Simulation summary

Q: What does HSE06 give for the (100) tetragonal Fe3Al surface (I4/mmm) (4.0 Å film) (remark: doubtful: the run may have ended in a false, metastable or unconverged electronic or spin state)?
A: The magnetic moment is 2.15 μB per atom.

Task: estimate the LDA result for the (11-20) hexagonal HfNiP surface (P63/mmc) (3.7 Å film).
Answer: WF 4.47 eV